| Crystal | Space group | System | Method | Remark | Result |
|---|---|---|---|---|---|
| ScPb2NbO6 | Amm2 | - | PBEsol | - | direction-averaged n(0) 2.511 |
| Na2SrPbI6 | R3 | - | r²SCAN | - | m_h* (harmonic average over directions) 1.802 m0 |
| CuHg2GaSeS3 | P1 | - | PBEsol | - | transverse sound velocity v_t of the polycrystalline aggregate 1.872 km s⁻¹; Debye temperature from elastic wave velocities 222.6 K |
| Zn3Hg3Se5Te | P3m1 | - | Stillinger-Weber (force field) | - | arithmetic mean of the Voigt and Reuss shear moduli 21.73 GPa; Hill-averaged Young's modulus 58.12 GPa; elastic stiffness c11 95.86 GPa; elastic stiffness c12 46.94 GPa; elastic stiffness c13 40.85 GPa; elastic stiffness c33 87.52 GPa |
| RbICl2 | P63/mmc | - | GAM | - | cell volume per atom 46 Å3/atom |
| Sc2NbZn | P4/mmm | - | HSE06 | - | mean density of states in a window of roughly ±0.2 eV centred on E_F 0.560 states/eV per atom; mean Fermi velocity ⟨v_F⟩ 4.115 10⁵ m/s |
| ZrAuAl | F-43m | - | r²SCAN | doubtful: two programs disagree under PBEsol | cell volume per atom 21 Å3/atom |
| Sr2HgO2Cl2 | C2/m | - | G0W0+BSE | - | E_B of the lowest-lying direct exciton 1.423 eV; lowest bright exciton energy 4.881 eV; real part of the complex refractive index at 589 nm with excitonic effects 1.962 |
| Mg3Hf3NiPd5 | Cmm2 | - | PBEsol | - | heat of formation -0.6 eV/atom |
| SrCaPt3Zn | R3m | P = 10 GPa | r²SCAN | - | calculated energy band gap 0.0 eV |
| PtNi3O6 | R3 | (0001)-plane biaxial strain: +3% | r2SCAN+rVV10 | - | magnetic moment per atom 0.0 μB/atom |
| Ta2VMo2 | R-3m | - | PBEsol+DMFT | - | largest persistent d-electron local moment in the paramagnet 0.200 Bohr magnetons; largest instantaneous d-shell magnetic moment 1.864 Bohr magnetons; effective mass enhancement 1.107 |